When rhombohedral SrMg(SO4)2 [R-3] is calculated with r²SCAN, the shortest S–O bond length is 1.48 Å, the shortest Mg–O bond length is 2.08 Å and the shortest Sr–O bond length is 2.79 Å.
When NiAuSb2 [P-3m1] is calculated with r²SCAN, the calculated energy gap is 0.00 eV.
When BaSr3Te4 [Pm-3m] is calculated with r2SCAN+rVV10 shifted to the HSE06 gap, the static refractive index n(0) is 2.33, the electronic dielectric constant is 5.44, the index of refraction at 589 nm is 2.51, the direct absorption edge (α = 1 μm⁻¹) is 2.89 eV, the calculated absorption onset relative to the band gap is 0.50 eV and the direct absorption edge (α = 10 μm⁻¹) is 3.20 eV.
When CsRbGeOSe2 [P-1] is calculated with r2SCAN+rVV10, the effective mass of electrons at an angle of 21° to [01−1] is 0.25 m₀, the effective mass of electrons at an angle of 15° to [10−1] is 0.53 m₀ and the effective mass of electrons at an angle of 6° to [111] is 0.68 m₀.
We ran r²SCAN on tetragonal Ni2AuIn intermetallic [I-4m2] and found that its plasma frequency is 5.37 eV, its rms Fermi velocity ⟨v_F²⟩^(1/2) is 5.67 ×10⁵ m/s, its product of electrical resistivity ρ and carrier mean free path λ is 9.95 ×10⁻¹⁶ Ω m², its smallest principal plasma frequency is 4.81 eV, its highest plasma frequency ω_p in any direction is 6.34 eV and its ρ × λ (best axis) is 6.95 ×10⁻¹⁶ Ω m².
We ran r2SCAN+rVV10 on tetragonal La5Sb2NSe [P4/mmm] and found that its n(Sb 5p) per atom summed over filled states is 3.7, its barycentre of the filled part of the Sb 5p band referenced to the Fermi energy is -2.68 eV, its n(N 2p) per atom summed over filled states is 3.8, its barycentre of the filled part of the N 2p band referenced to the Fermi energy is -3.10 eV, its n(Se 4p) per atom summed over filled states is 4.5 and its barycentre of the filled part of the Se 4p band referenced to the Fermi energy is -4.13 eV.
When orthorhombic Hf2ZrNi2AuZn3 [Amm2] is calculated with r²SCAN, the shortest Ni–Zn bond length is 2.53 Å, the shortest Au–Zn bond length is 2.58 Å, the shortest Hf–Ni bond length is 2.71 Å and the shortest Zr–Ni bond length is 2.73 Å.
We ran r2SCAN+rVV10 on monoclinic Cs(NH3)OH [P21/c] and found that its C11 is 41.3 GPa, its C12 is 20.5 GPa, its C13 is 15.7 GPa, its C22 is 36.0 GPa, its C23 is 17.2 GPa and its C33 is 38.6 GPa.
When hexagonal cesium rubidium gold hydride CsRbAuH3 [P63/mmc] is calculated with r²SCAN, the energy above the convex hull is 42 meV per atom, the energy of cohesion is 2.24 eV atom⁻¹, the mass density is 4.80 g/cm³ and the formation energy per atom including spin-orbit coupling is -0.270 eV atom⁻¹.
We ran r²SCAN on CaPb2PtO6 [Cmmm] and found that its plasma frequency is 1.05 eV, its rms Fermi velocity ⟨v_F²⟩^(1/2) is 2.04 ×10⁵ m/s, its product of electrical resistivity ρ and carrier mean free path λ is 104 ×10⁻¹⁶ Ω m², its smallest principal plasma frequency is 0.57 eV, its highest plasma frequency ω_p in any direction is 1.49 eV and its ρ × λ (best axis) is 50.4 ×10⁻¹⁶ Ω m².
When trigonal terbium thulium silver oxide TbTmAg2O4 [P-3m1] is calculated with HSE (remark: 4f levels left out), the calculated E_g^dir is 4.22 eV.
We ran r²SCAN on Sr2PuO4 [Pbam] and found that its total magnetic moment per atom is 0.00 μB per atom.